Simulation summary

GGA-PBEsol run on TiNi3Si4 [Pm], neutral Ti vacancy, 32-atom cell, from the pure elements finished: E_f = 2.26 eV
HSE run on tetragonal BaLa3Ag4 [P4/mmm, no. 123], point defect Vac_Ag^0, 32-atom host supercell, chemical potentials taken from the elemental phases (remark: doubtful: it includes the strain energy of another functional's geometry) finished: E_f = 1.04 eV
WC run on Sr4Au3Bi [I4/mmm], neutral Au vacancy (8-fold site), 32-atom cell, from the pure elements (remark: doubtful: it includes the strain energy of another functional's geometry) finished: E_f = 1.23 eV
HSE run on hexagonal MgPbSSe [P-6m2, no. 187], point defect Se_Pb^0, 32-atom host supercell, chemical potentials taken from the elemental phases (remark: doubtful: it includes the strain energy of another functional's geometry) finished: E_f = 2.07 eV